Calculated properties

When the ligand transfer F* + TiCl4 → Cl* + TiFCl3, which hands Cl to a top Hf atom (originally bonded to 5 F and 3 O; already with 1 Cl in place of as many F) on fluorinated monoclinic HfO2(-111), with 18.3 F per nm² (1.31 nm² cell) is calculated with ωB97M-V//r²SCAN+rVV10 (remark: not checked against measurements; the starting surface has a lower form; the surface is metastable, as it has a lower form), the adsorption energy of the reactant in the initial state, negative when bound is -0.70 eV and the energy change from the separated reactants to the products as adsorbed, desorption not included is -0.36 eV.
We ran RPBE//rev-vdW-DF2 on the (001) face of orthorhombic platinum silicide [Pnma, No. 62] (outer planes as cut: Pt/Si/Si/Pt at depths of 0.0/0.7/1.7/2.3 Å, axes: 5.7 × 3.6 × 6.0 Å) (remark: not checked against measurements) and found that its surface energy σ is 1.66 J m-2.
When wurtzite-type ZnO with lithium substituted on 25% and scandium on 25% of the cation sites (0 GPa, Zn24Li12Sc12O48 quasirandom supercell, single configuration) is calculated with GGA-PBEsol (remark: the same calculation in r2SCAN+rVV10 missed its lab check), the basal-plane high-frequency permittivity ε_∞,11, 3 ∥ c is 4.12 and the ε_∞,∥ is 4.24.
We ran RPBE on r²SCAN geometries on P on Rh's site at the top of the slip by 1/6[11-2] on (111) in Rh [Fm-3m] (remark: not checked against measurements) and found that its segregation energy at the site closest to the fault plane (negative = bound) is -0.282 eV.
We ran r²SCAN on an O atom (bonded to 4 In; 3.00 Å from the defect) at an O vacancy (charge 0; the missing O was bonded to 3 In; nearest metals In at 1.4 Å, In at 2.1 Å, In at 2.2 Å, In at 3.2 Å and In at 3.6 Å) in non-crystalline In–Ga–Zn oxide with [In]:[Ga]:[Zn] = 10:1:1 (remark: such values missed their lab check; a learned potential made the glass) and found that its nuclear quadrupole coupling constant C_Q of ¹⁷O is -1.32 MHz and its EFG asymmetry parameter η is 0.80.
We ran scalar-relativistic r²SCAN on an isolated system of one neutral oxygen atom and one neutral osmium atom (μ < 0 if Os is δ−, lowest-energy electronic solution found) and found that its dipole moment with the atoms 0.5 Å apart is -1.83 D, its dipole moment with the atoms 0.6 Å apart is -2.88 D, its dipole moment with the atoms 0.7 Å apart is -6.14 D, its dipole moment with the atoms 0.8 Å apart is -5.24 D, its dipole moment with the atoms 0.9 Å apart is -4.25 D and its dipole moment with the atoms 1 Å apart is -3.17 D.
When a-InGaZnO (In:Ga:Zn = 1:2:1) with one O atom replaced by N (on a fourfold-coordinated O site with Zn (1.93, 1.94, 2.01 Å) and Ga (2.02 Å) neighbors in the pristine host) is calculated with HSE (remark: a learned potential made the glass; not checked against measurements, and a related check on crystals missed; a single hole may be bound too weakly; one site in one model), the (+1/0) donor level below the conduction band is 0.94 eV, the (0/-1) acceptor level below the conduction band is 0.83 eV, the (+1/0) donor level above the valence band is 1.62 eV and the (0/-1) acceptor level above the valence band is 1.73 eV.
When the reaction CHNH2* → NH2* + CH* on Si-terminated C49-TiSi2(021) (axes a < c < b) is calculated with harmonic transition-state theory on RPBE//rev-vdW-DF2, the 200 °C forward rate constant, log10(k/s⁻¹) is 3.0, the 300 °C forward rate constant, log10(k/s⁻¹) is 4.8, the 400 °C forward rate constant, log10(k/s⁻¹) is 6.1 and the log10(k_rev/s⁻¹) at 300 °C, per site at unit coverages is -9.8.
We ran HISS on interstitial hydrogen in low-density amorphous InGaZnO4 (4.75 g/cm³) (168-atom supercell, sample 7) (remark: a learned potential made the glass; not checked against measurements) and found that its E_c − E(+1/-1) between the ground-state sites of the two charge states (q = -1: hydride only) is -0.30 eV and its (+1/-1) charge transition level below the conduction band minimum, between the most stable site of each charge state is 0.21 eV.
We ran RPBE//rev-vdW-DF2 on beta-RuP4 [P-1] (remark: not checked against measurements) and found that its harmonic Gibbs free energy of formation at 200 °C from solid Ru and black phosphorus is -0.426 eV/atom, its harmonic Gibbs free energy of formation at 300 °C from solid Ru and black phosphorus is -0.420 eV/atom and its harmonic Gibbs free energy of formation at 400 °C from solid Ru and black phosphorus is -0.414 eV/atom.
When substitutional tin on the arsenic site (Sn_As) in zinc-blende indium arsenide (q = -1) is calculated with HSE06 (partly with r²SCAN force constants) + T-matrix (remark: not checked against measurements; the defect's scattering is probably a little low; a weak resonance can come from the cell's size), the frequency of resonant phonon scattering is 1.4 THz.
We ran r²SCAN ΔSCF on r²SCAN+rVV10 geometries on a Si atom (in C7H8OSi; bonded to O and C, and to 2 O of the surface) of the adsorbed product of the step O-H* + O-SiPh(OMe)2* → (O)2SiPh(OMe)* + MeOH (earlier: SiPh(OMe)3 binds at O-H and loses OMe as MeOH) on amorphous SiO2 with 4.1 OH per nm² (coverage 0.69 per nm²) (remark: not checked against measurements; one small patch, and a learned potential made the glass; the surface is metastable, as it has a lower form; the product may have lower forms) and found that its core-level Si 2p3/2 binding-energy shift (relative to Si bonded to 3 O and C in gaseous SiPh(OMe)3) is 0.96 eV, its initial-state part of the Si 2p3/2 shift (relative to Si bonded to 3 O and C in gaseous SiPh(OMe)3) is 1.60 eV and its final-state (screening) part of the Si 2p3/2 shift (relative to Si bonded to 3 O and C in gaseous SiPh(OMe)3) is -0.64 eV.
When the gas-phase addition VOCl3 + NH3 → V(NH2)(OH)Cl3 is calculated with ωB97X-D3(BJ), the distance in the product between the formerly bonded H and N atoms is 3.20 Å, the H–N Mayer bond order in the product (broken bond) is 0.00, the V–N internuclear separation for the product's new bond is 1.78 Å, the V–N Mayer bond order in the product (new bond) is 1.43, the H–O internuclear separation for the product's new bond is 0.97 Å and the H–O Mayer bond order in the product (new bond) is 0.91.
We ran PBE0-D3(BJ)//ωB97X-D3(BJ) on gaseous IrOF (name: fluorooxoiridium) and found that its singlet–triplet electronic energy gap (E_T − E_S) is 0.53 eV.
When the gas-phase reaction Si(CF3)Cl3 → SiCl3 + CF3 is calculated with a collision-limit estimate on PBE0-D3(BJ) (remark: not checked against measurements), the log10 k_∞ (s⁻¹), upper bound, 200 °C is -16.4, the log10 k_∞ (s⁻¹), upper bound, 300 °C is -10.1 and the log10 k_∞ (s⁻¹), upper bound, 400 °C is -5.7.
We ran HSE on O_i point defect near the interface of a-Al2O3 on a-InGa3Zn2O8 (0.9 Å into the amorphous InGa3Zn2O8 from interface 2, bonded to 1 Al + 1 Ga + 1 O at charge +2, bonded to 1 Ga + 1 In + 1 Zn at charge -2) (remark: one site in one model) and found that its net magnetic moment (spin only) in charge state +1 is 1 μB, its d_min of the O atom (bond to Al, q = +1) is 1.835 Å, its IAO charge of the O atom, charge state +1 is -0.76 e and its largest atomic Hirshfeld spin population, on O, charge state +1 is 0.68 μB.
We ran optB88-vdW//rev-vdW-DF2 on the (310) face of cubic cobalt monosilicide [P213, No. 198] (outer planes as cut: Co/Si/Co/Co at depths of 0.0/0.3/0.4/0.5 Å) (remark: not checked against measurements) and found that its E_vac − E_F is 4.69 eV. As measured, CoSi (P213) has a work function of 4.87 eV (polycrystal).
When the reaction O-H* + ZnCl2 → O-ZnCl* + HCl (first ligand exchange) on hydroxylated beta-Ga2O3 (010) surface with 5.8 terminal and 5.8 bridging OH groups per square nanometre (slab model with a 1.37 nm² lateral cell) is calculated with rev-vdW-DF2//r²SCAN+rVV10 (remark: r2SCAN+rVV10 missed its lab check on barriers; a higher saddle may lie on the way; a lower path may exist; the saddle covers only a later part of the step), the activation energy relative to the initial point of the path is 1.08 eV, the apparent activation energy (TS relative to the separated reactants) is -0.29 eV and the barrier for the back reaction of the adsorbed products is 0.68 eV.
When vacancy-mediated magnesium diffusion in tetragonal titanium trialuminide [I4/mmm, No. 139] (substitutional on the Al site, paired with an Al vacancy, chemical potentials limited by the elemental phases or spontaneous vacancy formation, competing compounds neglected) is calculated with PBEsol on r²SCAN geometries (remark: the same calculation in r2SCAN missed its lab check; an upper bound; diffusion in real samples may be far faster), the diffusion activation energy at the equilibrium vacancy concentration under Ti-rich conditions is 2.78 eV and the diffusion activation energy at the equilibrium vacancy concentration under Al-rich conditions is 3.32 eV.
We ran r²SCAN on V_O containing one H in amorphous In_1Ga_1Zn_2O_x (charge: -1, H–Zn bonds: 1.64 Å and 1.79 Å, nearest O to H: 2.58 Å) (remark: a learned potential made the glass; this method's wavenumbers just missed their lab check) and found that its harmonic ν_max of H is 1506 cm-1 and its Q_B(H) is -0.44 e.
We ran r²SCAN+rVV10//rev-vdW-DF2 on the elementary step Si(CH3)2(OH)* + * → Si(CH3)2* + OH* on Mo(110) (remark: the same calculation in rev-vdW-DF2 missed its lab check) and found that its energy barrier for the surface reaction from the adsorbed initial state is 0.53 eV.
We ran PBEsol on r²SCAN geometries on substitutional tungsten on the aluminum site (W_Al) in tetragonal AlN2Ti [I41/amd, No. 141] (ordered alloy) (remark: not checked against measurements) and found that its heat of solution of tungsten (references: bulk W and bulk Al) is 1.29 eV.
When an N dangling bond (backed by three Ga) with added H near the interface of SiO2 on the polar faces of GaN (1.1 Å from the SiO2/N-face GaN(000-1) interface (interface 2), on the GaN side) is calculated with HSE (remark: one site in one model; a lower structure may be missing; not checked against measurements), the binding energy (positive if bound) relative to interstitial H 4.8 Å into the GaN (Fermi level at the VBM of GaN) is 2.02 eV, the binding energy (positive if bound) relative to interstitial H 4.8 Å into the GaN (Fermi level at mid-gap of GaN) is 3.62 eV and the binding energy (positive if bound) relative to interstitial H 4.8 Å into the GaN (Fermi level at the CBM of GaN) is 2.98 eV.
We ran r²SCAN on a Zn atom (bonded to 4 O; to 5 O without the defect; 3.02 Å from the defect) at interstitial H (charge +1; as a hydroxyl; nearest metals Ga at 2.5 Å, Ga at 2.5 Å, Zn at 2.5 Å, Zn at 2.5 Å and Ga at 2.6 Å) in amorphous oxide of Ga and Zn in the atomic ratio 5:1 (remark: not checked against measurements; a learned potential made the glass; includes a lasting rearrangement of the glass; without the cell's charged background, about 0.2 eV higher per unit of positive charge; with the core hole its sign may differ) and found that its initial-state ΔBE(Zn 1s) vs. the Zn mean in the defect-free film is 0.01 eV and its initial-state zinc 1s core-electron binding energy minus that of the same atom without the defect is 0.01 eV.